DFT results

With HSE06, we obtain for C on Si's site next to Ge on Si's site in alpha-quartz SiO2 in P3221 (net spin 1 μB at charge +1 and 0 μB at charge 0) a donor level (+1/0) above Ev of 0.79 eV and a donor level (+1/0) below Ec of 7.03 eV.

Calculations on the Sr–Li complex (Sr(Hf)–Liᵢ) in m-hafnium oxide (net spin 1 μB at charge +2 and 0 μB at charge +1) with HISS (remark: the host itself traps this carrier about as well; this method missed its lab check) yield a double donor level (+2/+1) above Ev of 0.85 eV and a double donor level (+2/+1) below Ec of 5.72 eV.